Calculated properties

Task: estimate the DFT (PBEsol) result for Mo1 O1 Se1 (P4/nmm, no. 129).
Answer: volume 14.9 Å³ per atom

Q: What does PET-OMat-S (machine-learned potential) give for B8 Mn1 Mo1 Zr2 (Pmmm, no. 47)?
A: The volume is 9.3 Å³ per atom.

Q: What does PBE+D3(BJ) give for Re1 Se6 Sn1 W1 (Cm, no. 8) (+2% biaxial (001) strain at constant perpendicular cell length)?
A: The energy relative to the unstrained cell is 6.321 meV/atom and the mean in-plane stress, positive in tension is 2.295 GPa.

Task: estimate the PBE+D3(BJ) result for In2SeS (R3m) (+0.75% biaxial strain in the (0001) plane).
Answer: strain normal to the (0001) plane -0.624 %